Calculated properties

GaAl₆P₇ (No. 119) by PBEsol => elastic tensor component C13 65.48 GPa, elastic tensor component C33 128.4 GPa, elastic tensor component C44 60.23 GPa, Poisson's ratio (Voigt–Reuss–Hill average) 0.272, HV (empirical estimate) 7.043 GPa, longitudinal wave velocity of the polycrystalline aggregate 7.560 km/s
InGa₆As₇ (No. 160) by GFN1-xTB (tight binding) => volume per atom 24 Å3/atom
Pb4HgTeSe4 (I4/m) by PBEsol => lowest ω_opt(Γ) (< 0 if imaginary) 19.64 cm-1
InCl₃ (No. 148), at 3 GPa by rVV10 => lowest ω_opt(Γ) (< 0 if imaginary) 61.43 cm-1
AuAs (No. 74) by PBEsol => lowest ω_opt(Γ) (< 0 if imaginary) 47.27 cm-1
CdI2-type HfSe₂, [11̄00] axis strained uniaxially by -1.6% by LDA => volume per atom 23 Å3/atom
Ta₂VMo₂ (No. 166) by HSE06 => electronic DOS in a window of about ±0.2 eV centered on the Fermi energy 0.622 states/eV per atom, isotropic shear modulus μ (Hill approximation) 74.17 GPa, E_Hill 201.1 GPa, elastic tensor component C11 326.4 GPa, elastic tensor component C12 190.1 GPa, elastic tensor component C13 193.3 GPa
V₂Ni₂PtPd (No. 25) by r²SCAN => calculated VBM–CBM gap 0.0 eV
In4Al4NAs7 (R3m), at 3 GPa by MACE-MPA-0+D3(BJ) (machine-learned potential) => lowest ω_opt(Γ) (< 0 if imaginary) 21.43 cm-1
NbIrSn (F-43m) by HSE06 => electron effective mass 0.27 m0
KAg2PSe4 (I-42m) by HSE06 => calculated lowest direct bandgap 2.060 eV, mh* (harmonic average over directions) 0.521 m0
In₅P₂As₃ (No. 8) by r²SCAN => lowest ω_opt(Γ) (< 0 if imaginary) 51.49 cm-1
TaWN₂ (No. 174) by r²SCAN => calculated VBM–CBM gap 0.0 eV
MgYNi₂Si₂ (No. 164) by PET-OMat-S (machine-learned potential) => bulk modulus K 110 GPa
Ba2SrAu3O6 (C2/m) by LDA => E_form -1.6 eV/atom
CsLi₂Sb (No. 38) by CAM-B3LYP => volume per atom 33 Å3/atom